Simulation summary

Q: What does DFT (PBEsol) give for a neutral missing Mo atom (3-fold site) in trigonal HfMoCN (P3, trigonal) (36-atom cell)?
A: The average outward relaxation of the first-neighbor shell around the defect is 0.195 Å and the largest atomic shift in the host crystal is 0.199 Å.

Q: What does DFT-LDA give for a neutral C vacancy (5-fold site) in rhombohedral Al4C3 (R-3m) (28-atom cell)?
A: The average outward relaxation of the first-neighbor shell around the defect is 0.001 Å and the largest atomic shift in the host crystal is 0.257 Å.

Task: estimate the DFT (PBE) result for a neutral Mg vacancy in MgZnGe2O6 (Pmc21) (40-atom cell).
Answer: average outward relaxation of the first-neighbor shell around the defect 0.115 Å and largest atomic shift in the host crystal 0.189 Å

Task: estimate the r2SCAN meta-GGA result for a neutral Ti vacancy in TiTaCN (R3m) (28-atom cell).
Answer: average outward relaxation of the first-neighbor shell around the defect 0.075 Å and largest atomic shift in the host crystal 0.145 Å